Calculated properties

- monoclinic ZrTeS2 (Pm): r2SCAN+D3(BJ) calculated density 4.998 g/cm^3, avg. NN distance rNN 2.518 Å, lattice constant a 5.422 Å, unit-cell edge length b 3.703 Å, lattice parameter c 9.478 Å, conventional unit-cell parameter β 98.87 degrees
- monoclinic GaAl3HgSb4Te (Pm): DFT-r2SCAN calculated density 5.271 g/cm^3, avg. NN distance rNN 2.668 Å, lattice constant a 7.615 Å, unit-cell edge length b 4.413 Å, lattice parameter c 18.28 Å, conventional unit-cell parameter β 97.87 degrees
- tetragonal cadmium sulphide (CdS) (P4_2/mnm): DFT-PBEsol calculated density 4.595 g/cm^3, avg. NN distance rNN 2.498 Å, lattice constant a 7.091 Å, lattice parameter c 4.154 Å, average nearest-neighbor distance around S (CN = 4) 2.531 Å; vs measured: CdS (greenockite, P63mc): density = 4.824 g/cm³ (calculated from cell, X-ray cell)
- monoclinic titanium zirconium tantalum selenide TiZr2TaSe8 (P2/m): r2SCAN+D3(BJ) calculated density 6.092 g/cm^3, avg. NN distance rNN 2.630 Å, lattice constant a 6.329 Å, unit-cell edge length b 3.653 Å, lattice parameter c 12.30 Å, conventional unit-cell parameter β 90.05 degrees
- tetragonal InY4Se2S (I4/mmm): DFT-r2SCAN calculated density 5.520 g/cm^3, avg. NN distance rNN 2.874 Å, lattice constant a 5.845 Å, lattice parameter c 11.63 Å, average nearest-neighbor distance around Se (CN = 6) 2.919 Å, average nearest-neighbor distance around S (CN = 6) 2.886 Å
- Hf4Ti4NiPd3 (Pm): DFT-r2SCAN calculated density 9.947 g/cm^3, avg. NN distance rNN 2.543 Å, lattice constant a 6.444 Å, unit-cell edge length b 4.354 Å, lattice parameter c 7.637 Å, conventional unit-cell parameter β 90.17 degrees
- monoclinic intermetallic SrCa3Ru2Ga2 (Cm): DFT-r2SCAN calculated density 3.833 g/cm^3, avg. NN distance rNN 2.780 Å, lattice constant a 14.65 Å, unit-cell edge length b 8.467 Å, lattice parameter c 9.056 Å, conventional unit-cell parameter β 122.1 degrees
- monoclinic SnPb5Se5S (Pm): DFT-HSE06 calculated density 7.629 g/cm^3, avg. NN distance rNN 2.972 Å, lattice constant a 7.499 Å, unit-cell edge length b 4.311 Å, lattice parameter c 10.65 Å, conventional unit-cell parameter β 90.34 degrees
- orthorhombic silver (Ag) (Cmcm): DFT-r2SCAN calculated density 10.36 g/cm^3, average nearest-neighbor distance around Ag (CN = 12) 2.903 Å; vs measured: Ag (cubic, Fm-3m): density = 10.49 g/cm³
- monoclinic Sn2Se3Te (Cc): rev-vdW-DF2 calculated density 6.033 g/cm^3, avg. NN distance rNN 2.779 Å, lattice constant a 12.96 Å, unit-cell edge length b 7.911 Å, lattice parameter c 6.837 Å, conventional unit-cell parameter β 109.0 degrees
- monoclinic GaIn5P2Sb4 (Cm): DFT-r2SCAN calculated density 5.366 g/cm^3, avg. NN distance rNN 2.622 Å, lattice constant a 19.23 Å, unit-cell edge length b 4.437 Å, lattice parameter c 8.888 Å, conventional unit-cell parameter β 103.3 degrees
- orthorhombic Hg4CdSeS3Te (C222): DFT-r2SCAN calculated density 7.130 g/cm^3, avg. NN distance rNN 2.604 Å, lattice constant a 6.123 Å, unit-cell edge length b 30.25 Å, lattice parameter c 6.124 Å, average nearest-neighbor distance around Se (CN = 4) 2.663 Å
- trigonal niobium molybdenum nitride Nb5MoN6 (P-31m): DFT-r2SCAN calculated density 8.353 g/cm^3, avg. NN distance rNN 2.218 Å, lattice constant a 5.043 Å, lattice parameter c 5.818 Å, average nearest-neighbor distance around Mo (CN = 6) 2.213 Å, average nearest-neighbor distance around Nb (CN = 6) 2.225 Å
- tetragonal CuK2BrCl6 (I4/mmm): DFT-r2SCAN calculated density 2.521 g/cm^3, avg. NN distance rNN 2.552 Å, lattice constant a 7.423 Å, lattice parameter c 10.39 Å, average nearest-neighbor distance around K (CN = 12) 3.718 Å
- monoclinic LiRbH2Br2Cl2 (C2): DFT-PBEsol calculated density 2.749 g/cm^3, avg. NN distance rNN 1.921 Å, lattice constant a 10.23 Å, unit-cell edge length b 7.836 Å, lattice parameter c 5.863 Å, conventional unit-cell parameter β 123.3 degrees
- monoclinic SnNa2GeF4Br2 (Pm): DFT-HSE06 calculated density 3.802 g/cm^3, avg. NN distance rNN 2.303 Å, lattice constant a 6.702 Å, unit-cell edge length b 3.915 Å, lattice parameter c 8.059 Å, conventional unit-cell parameter β 102.3 degrees
- orthorhombic Hg4MgSe3STe (C222_1): DFT-r2SCAN calculated density 6.952 g/cm^3, avg. NN distance rNN 2.620 Å, lattice constant a 6.199 Å, unit-cell edge length b 30.41 Å, lattice parameter c 6.200 Å, average nearest-neighbor distance around S (CN = 4) 2.535 Å
- monoclinic Ga2AlSi3P3 (Cm): DFT-HSE06 calculated density 3.113 g/cm^3, avg. NN distance rNN 2.330 Å, lattice constant a 6.668 Å, unit-cell edge length b 11.55 Å, lattice parameter c 9.774 Å, conventional unit-cell parameter β 103.2 degrees
- orthorhombic intermetallic TaMn3Cr2 (Cmmm): DFT-PBEsol calculated density 10.49 g/cm^3, avg. NN distance rNN 2.409 Å, lattice constant a 4.056 Å, unit-cell edge length b 12.13 Å, lattice parameter c 2.895 Å, average nearest-neighbor distance around Cr (CN = 8) 2.472 Å
- Hf2ZrW3N6 (P3): DFT-r2SCAN calculated density 12.92 g/cm^3, avg. NN distance rNN 2.093 Å, lattice constant a 5.246 Å, lattice parameter c 5.843 Å, average nearest-neighbor distance around Hf (CN = 3) 2.152 Å, average nearest-neighbor distance around Zr (CN = 3) 2.225 Å
- orthorhombic lanthanum lutetium niobium oxide La2LuNbO7 (Ama2): DFT-HSE06 calculated density 7.040 g/cm^3, avg. NN distance rNN 2.103 Å, lattice constant a 7.668 Å, unit-cell edge length b 7.509 Å, lattice parameter c 10.78 Å, average nearest-neighbor distance around La (CN = 4) 2.417 Å
- monoclinic lanthanum aluminum indium selenide La4Al3InSe8 (Cm): DFT-HSE06 calculated density 5.715 g/cm^3, avg. NN distance rNN 2.651 Å, lattice constant a 11.85 Å, unit-cell edge length b 8.417 Å, lattice parameter c 9.983 Å, conventional unit-cell parameter β 126.2 degrees
- orthorhombic hafnium niobium palladium silicide HfNb2Pd15Si3 (Cmmm): DFT-r2SCAN calculated density 10.52 g/cm^3, avg. NN distance rNN 2.546 Å, lattice constant a 5.590 Å, unit-cell edge length b 16.81 Å, lattice parameter c 6.871 Å, average nearest-neighbor distance around Nb (CN = 12) 2.796 Å
- BaSbAsP (C2): DFT-r2SCAN calculated density 5.187 g/cm^3, avg. NN distance rNN 2.626 Å, lattice constant a 10.24 Å, unit-cell edge length b 7.939 Å, lattice parameter c 6.238 Å, conventional unit-cell parameter β 112.9 degrees
- cubic PdAsN (P2_13): DFT-r2SCAN calculated density 8.035 g/cm^3, avg. NN distance rNN 1.953 Å, lattice constant a 5.446 Å, average distance between each N atom and its closest neighbour 1.814 Å, average distance between each As atom and its closest neighbour 1.814 Å
- Co2Ru4Ni6Cu3 (C2/m): DFT-PBEsol calculated density 10.29 g/cm^3, avg. NN distance rNN 2.494 Å, lattice constant a 4.420 Å, unit-cell edge length b 7.667 Å, lattice parameter c 10.14 Å, conventional unit-cell parameter β 90.14 degrees
- monoclinic gadolinium cobalt boride GdCoB2 (Cc): DFT-PBEsol calculated density 7.415 g/cm^3, avg. NN distance rNN 1.987 Å, lattice constant a 5.444 Å, unit-cell edge length b 5.460 Å, lattice parameter c 7.261 Å, conventional unit-cell parameter β 99.23 degrees
- tetragonal Ga8Co4Mg4CaSr2Ba (I4/mmm): DFT-r2SCAN calculated density 5.032 g/cm^3, avg. NN distance rNN 2.525 Å, lattice constant a 6.553 Å, lattice parameter c 19.11 Å, average nearest-neighbor distance around Ba (CN = 12) 3.441 Å, average nearest-neighbor distance around Ca (CN = 12) 3.202 Å
- monoclinic Y4SeS3Te2 (C2): DFT-HSE06 calculated density 4.256 g/cm^3, avg. NN distance rNN 2.790 Å, lattice constant a 6.856 Å, unit-cell edge length b 13.48 Å, lattice parameter c 6.856 Å, conventional unit-cell parameter β 104.5 degrees
- Cu3AgAu4O8 (Pm): rev-vdW-DF2 calculated density 9.172 g/cm^3, avg. NN distance rNN 1.956 Å, lattice constant a 5.917 Å, unit-cell edge length b 3.024 Å, lattice parameter c 12.47 Å, conventional unit-cell parameter β 99.87 degrees
- monoclinic Sn3GeS6SeTe (Cm): DFT-PBEsol calculated density 4.861 g/cm^3, avg. NN distance rNN 2.534 Å, lattice constant a 12.57 Å, unit-cell edge length b 7.616 Å, lattice parameter c 7.189 Å, conventional unit-cell parameter β 124.8 degrees
- orthorhombic intermetallic Y2Cu4Al3Ga (Amm2): DFT-PBEsol calculated density 5.721 g/cm^3, avg. NN distance rNN 2.543 Å, lattice constant a 5.753 Å, unit-cell edge length b 6.036 Å, lattice parameter c 9.740 Å, average nearest-neighbor distance around Ga (CN = 5) 2.421 Å